Computed values

| formula | symmetry | system | theory | remark | result |
|---|---|---|---|---|---|
| diamond-cubic germanium | Fd-3m | substitutional Mn, each chemical potential set to the energy per atom of the pure element | rev-vdW-DF2 with HSE06 band edges | an unsure finite-size correction; not checked against measurements | formation energy with Fermi level in mid gap 1.27 eV; most stable charge with Fermi level in mid gap -1 e |
| 1T-hafnium(IV) sulfide | P-3m1 | Ga dopant on a Hf site, each chemical potential set to the energy per atom of the pure element | HSE06 | a hybrid suits this metal reservoir poorly; not checked against measurements | formation energy with Fermi level in mid gap 4.43 eV; most stable charge with Fermi level in mid gap -1 e; formation energy with Fermi level at valence band top (charge +1) 4.86 eV; formation energy with Fermi level at valence band top (charge -1) 5.34 eV |
| alpha-germanium(II) telluride | R3m | Ba dopant on a Ge site, each chemical potential set to the energy per atom of the pure element | rev-vdW-DF2 with HSE06 band edges | not checked against measurements | formation energy with Fermi level in mid gap -2.25 eV; most stable charge with Fermi level in mid gap 0.00 e |
| zinc blende indium monoarsenide | F-43m | Cd dopant on an In site, each chemical potential set to the energy per atom of the pure element | r²SCAN+rVV10 with HSE06 band edges | not checked against measurements | formation energy with Fermi level in mid gap 0.97 eV; most stable charge with Fermi level in mid gap -1 e |
| alpha-Ga2O3 | R-3c | Bi on Ga's site, with the pure elements as reservoirs | HSE06 | not checked against measurements | formation energy with Fermi level in mid gap 4.24 eV; most stable charge with Fermi level in mid gap 2 e; formation energy with Fermi level at valence band top (charge +2) -0.39 eV; formation energy with Fermi level at valence band top (charge 0) 4.40 eV |
| 4H-carborundum | - | Mg dopant on a C site, Wyckoff site 2a, coordination number 4 with Si ligands, mean distance 1.89 Å, each chemical potential equal to the energy per atom of the pure element | rev-vdW-DF2 with HSE06 band edges | not checked against measurements | formation energy with Fermi level in mid gap 8.45 eV; most stable charge with Fermi level in mid gap 2 e |
| α-aluminium trifluoride | R-3c | Ru interstitial, each chemical potential set to the energy per atom of the pure element | r²SCAN with HSE06 band edges | a lower state may be missing; not checked against measurements | formation energy with Fermi level in mid gap 6.29 eV; most stable charge with Fermi level in mid gap 1 e |
| sinoite (disilicon dinitride oxide) | - | Mg dopant on a Si site, each chemical potential set to the energy per atom of the pure element | HSE06 | not checked against measurements | formation energy with Fermi level in mid gap 2.65 eV; most stable charge with Fermi level in mid gap -2 e; formation energy with Fermi level at valence band top (charge +2) 5.09 eV; formation energy with Fermi level at valence band top (charge 0) 6.23 eV; formation energy with Fermi level at valence band top (charge -1) 7.41 eV; formation energy with Fermi level at valence band top (charge -2) 9.25 eV |
| α-As2Te3 | C2/m | F on Te's site, on the 4i site with 3 As neighbours at a mean 2.82 Å, with the pure elements as reservoirs | HSE06 | not checked against measurements | formation energy with Fermi level in mid gap -2.21 eV; most stable charge with Fermi level in mid gap 1 e; formation energy with Fermi level at valence band top (charge +1) -2.59 eV; formation energy with Fermi level at valence band top (charge -1) -1.56 eV |
| B-Nb2O5 | C2/c | Sb on Nb's site, with the pure elements as reservoirs | rev-vdW-DF2 with HSE06 band edges | not checked against measurements | formation energy with Fermi level in mid gap 5.14 eV; most stable charge with Fermi level in mid gap 0.00 e |
| tetragonal hafnium(IV) oxide | - | Ni interstitial, each chemical potential set to the energy per atom of the pure element | r²SCAN with HSE06 band edges | a lower state may be missing; not checked against measurements | formation energy with Fermi level in mid gap 2.71 eV; most stable charge with Fermi level in mid gap 2 e |
| 2H-MoS2 | P63/mmc | interstitial B, in the growth that favours it most, with chemical potentials relative to the elements of -0.2 eV for B | r²SCAN+rVV10 with HSE06 band edges | a lower state may be missing; not checked against measurements | formation energy with Fermi level in mid gap 3.60 eV |
| zinc blende ZnSe | F-43m | Ge dopant on a Se site, each chemical potential set to the energy per atom of the pure element | rev-vdW-DF2 with HSE06 band edges | not checked against measurements | formation energy with Fermi level in mid gap 3.57 eV; most stable charge with Fermi level in mid gap 0.00 e |
| tetragonal lead(II) titanate | P4mm | Mo dopant on a Ti site, each chemical potential set to the energy per atom of the pure element | r²SCAN with HSE06 band edges | not checked against measurements | formation energy with Fermi level in mid gap 3.65 eV; most stable charge with Fermi level in mid gap 2 e |
| α-gallium mononitride | - | Mg dopant on a Ga site, each chemical potential set to the energy per atom of the pure element | r²SCAN with HSE06 band edges | not checked against measurements | formation energy with Fermi level in mid gap 0.31 eV; most stable charge with Fermi level in mid gap -1 e |
| zinc-blende InSb | F-43m | interstitial H, with the pure elements as reservoirs | r²SCAN+rVV10 with HSE06 band edges | an unsure finite-size correction; not checked against measurements | formation energy with Fermi level in mid gap 0.87 eV; most stable charge with Fermi level in mid gap 1 e |
| rutile germanium(IV) oxide | P4_2/mnm | C dopant on an O site, each chemical potential set to the energy per atom of the pure element | r²SCAN with HSE06 band edges | not checked against measurements | formation energy with Fermi level in mid gap 7.54 eV; most stable charge with Fermi level in mid gap 0.00 e |
| rhombohedral barium metatitanate | - | As dopant on a Ba site, each chemical potential set to the energy per atom of the pure element | rev-vdW-DF2 with HSE06 band edges | not checked against measurements | formation energy with Fermi level in mid gap 4.85 eV; most stable charge with Fermi level in mid gap 1 e |
| YAG (Y3Al5O12) | Ia-3d | Ru on Al's site, on the 16a site with 6 O neighbours at a mean 1.92 Å, with the pure elements as reservoirs | r²SCAN with HSE06 band edges | not checked against measurements | formation energy with Fermi level in mid gap 6.56 eV; most stable charge with Fermi level in mid gap 1 e |
| GaAl7N8 | Cm | Co on Ga's site, an ordered alloy, with the pure elements as reservoirs | rev-vdW-DF2 with HSE06 band edges | not checked against measurements | formation energy with Fermi level in mid gap 3.04 eV; most stable charge with Fermi level in mid gap -1 e |
| As2Se3 (diarsenic triselenide) | C2/m | C dopant on an As site, Wyckoff letter i, multiplicity 4, first shell of 3 Se, mean neighbour distance 2.47 Å, atoms exchanged with the pure elements | rev-vdW-DF2 with HSE06 band edges | not checked against measurements | formation energy with Fermi level in mid gap 3.08 eV; most stable charge with Fermi level in mid gap 1 e |
| Al7BN8 | Cm | Ti on B's site, an ordered alloy, with the pure elements as reservoirs | HSE06 | a hybrid suits this metal reservoir poorly; not checked against measurements | formation energy with Fermi level in mid gap -2.57 eV; most stable charge with Fermi level in mid gap 1 e; formation energy with Fermi level at valence band top (charge +1) -5.09 eV; formation energy with Fermi level at valence band top (charge 0) -2.02 eV; formation energy with Fermi level at valence band top (charge -1) 2.27 eV |
| gamma-InSe | R3m | interstitial F, with the pure elements as reservoirs | HSE06 | a lower state may be missing; not checked against measurements | formation energy with Fermi level in mid gap -2.72 eV; most stable charge with Fermi level in mid gap -1 e; formation energy with Fermi level at valence band top (charge -1) -2.14 eV |
| corundum (aluminum(III) oxide) | - | Ga dopant on an Al site, each chemical potential set to the energy per atom of the pure element | rev-vdW-DF2 with HSE06 band edges | not checked against measurements | formation energy with Fermi level in mid gap 3.28 eV; most stable charge with Fermi level in mid gap 0.00 e |
| rutile tin(IV) oxide | P4_2/mnm | N dopant on an O site, each chemical potential set to the energy per atom of the pure element | rev-vdW-DF2 with HSE06 band edges | not checked against measurements | formation energy with Fermi level in mid gap 4.70 eV; most stable charge with Fermi level in mid gap 0.00 e |
| ZnInGaO4 | R3m | interstitial Mn, with the pure elements as reservoirs | rev-vdW-DF2 with HSE06 band edges | a lower state may be missing; an unsure finite-size correction; the guest may have taken a host atom's site; not checked against measurements | formation energy with Fermi level in mid gap -0.60 eV; most stable charge with Fermi level in mid gap 3 e |
| alpha-tin(II) oxide | P4/nmm | K dopant on a Sn site, each chemical potential set to the energy per atom of the pure element | rev-vdW-DF2 with HSE06 band edges | an unsure finite-size correction; not converged with the cell's size; not checked against measurements | formation energy with Fermi level in mid gap -0.73 eV; most stable charge with Fermi level in mid gap -1 e |
| rutile TiO2 | P42/mnm | interstitial Ar, with the pure elements as reservoirs | HSE06 | a lower state may be missing; the guest may have taken a host atom's site; not checked against measurements | formation energy with Fermi level in mid gap 6.70 eV; most stable charge with Fermi level in mid gap 2 e; formation energy with Fermi level at valence band top (charge +2) 3.30 eV |
| WO3 (tungstia) | P2_1/c | Zr dopant on a W site, each chemical potential set to the energy per atom of the pure element | rev-vdW-DF2 with HSE06 band edges | not checked against measurements | formation energy with Fermi level in mid gap -0.09 eV; most stable charge with Fermi level in mid gap -2 e |
| rhombohedral yttrium oxide fluoride | - | H interstitial, each chemical potential set to the energy per atom of the pure element | HSE06 | a lower state may be missing; not checked against measurements | formation energy with Fermi level in mid gap 0.64 eV; most stable charge with Fermi level in mid gap 1 e; formation energy with Fermi level at valence band top (charge +1) -2.68 eV; formation energy with Fermi level at valence band top (charge -1) 5.31 eV |
| zinc blende gallium(III) antimonide | - | Ge dopant on a Ga site, each chemical potential set to the energy per atom of the pure element | HSE06 | an unsure finite-size correction; not checked against measurements | formation energy with Fermi level in mid gap 1.04 eV; most stable charge with Fermi level in mid gap 1 e; formation energy with Fermi level at valence band top (charge +1) 0.60 eV |
| ordered Sc0.125Al0.875N | Cm | Cr dopant on an Al site, ordered alloy, Wyckoff position 2a, coordinated by 4 N at an average distance of 1.91 Å, chemical potentials referenced to the elemental phases | rev-vdW-DF2 with HSE06 band edges | not checked against measurements | formation energy with Fermi level in mid gap 3.01 eV; most stable charge with Fermi level in mid gap 1 e |